First-principles data

CaSbO2I in P21/m by the RPA on formation and cohesion (on r²SCAN's orbitals) → E_f (RPA) -2.02 eV per atom, E_coh (RPA) 4.09 eV per atom